{"compound": "Nb8W2Mo", "space_group": "No. 12", "method": "MACE-MPA-0 (machine-learned potential)", "lowest zone-center optical phonon frequency (negative if imaginary) [cm⁻¹]": 117.5}
{"compound": "Sc4HfRu", "space_group": "No. 123", "method": "PET-OMAD-S (machine-learned potential)", "lowest zone-center optical phonon frequency (negative if imaginary) [cm⁻¹]": 52.64}
{"compound": "SrAg2SbAs", "space_group": "No. 129", "method": "PET-MAD-S 1.6 (machine-learned potential)", "lowest zone-center optical phonon frequency (negative if imaginary) [cm⁻¹]": 21.42}
{"compound": "RuAgCu2", "space_group": "No. 156", "method": "r2SCAN", "remark": "doubtful", "lowest zone-center optical phonon frequency (negative if imaginary) [cm⁻¹]": 61.54}
{"compound": "Co6Pd", "space_group": "No. 166", "method": "PBEsol", "lowest zone-center optical phonon frequency (negative if imaginary) [cm⁻¹]": 64.45}
{"compound": "ZrRhAu", "space_group": "I4mm", "method": "PBEsol", "lowest zone-center optical phonon frequency (negative if imaginary) [cm⁻¹]": 117.3}
{"compound": "Mg5Pd6Sn", "space_group": "No. 10", "method": "PBEsol", "lowest zone-center optical phonon frequency (negative if imaginary) [cm⁻¹]": 76.77}
{"compound": "RbKNaSb", "space_group": "No. 216", "method": "WC", "lowest zone-center optical phonon frequency (negative if imaginary) [cm⁻¹]": 61.48}